Computed values

the gas-phase dissociative electron attachment e⁻ + ZnMe(NC4H8) → Zn(NC4H8) + CH3⁻, ligand: pyrrolidino; PBE0-D3(BJ)//ωB97X-D3(BJ) (remark: not checked against measurements); 0 K thermochemical threshold energy: 3.19 eV
orthorhombic dinickel silicide (Ni2Si) (Pnma), migration of the C interstitial, at the highest-energy transition state for diffusion along [010], C coordinated by 3 Si and 4 Ni; r²SCAN; ħω of C (softer of two modes perpendicular to the path, fixed host): 74 meV; upper local-mode energy ħω_⊥ of carbon transverse to the path (frozen host): 92 meV
gaseous MnI2⁺, quintet, cation of: manganese diiodide; ωB97X-D3(BJ); E_ZPE: 0.036 eV
aqueous equilibrium [Ce(H2O)9]⁴⁺ + C2H4NO2⁻ ⇌ [Ce(C2H5NO2)(OH)(H2O)5]³⁺ + 3 H2O, ligand, in any protonation state: glycinate; ωB97M-V/C-PCM//B3LYP-D4 with no outer waters (remark: the same calculation in ωB97M-V/SMD missed its lab check); binding constant expressed as log10 K at 25 °C: 42.3